| Formula | Symmetry | Theory | Remark | Mixing energy relative to Hg4SSe3 and Hg4STe3 in the Cm structure [meV/atom] |
|---|---|---|---|---|
| Hg4STeSe2 | Cm | r2SCAN0 | doubtful: it includes the strain energy of another functional's geometry | 9.098 |